Compound, Functional, Shortest adsorbate-to-substrate C–Ni bond distance [Å], max. C-C bond length (adsorbate) [Å]
CHCHC(CHC)CHC adsorbed on Ni(111), rev-vdW-DF2, 1.81, 1.47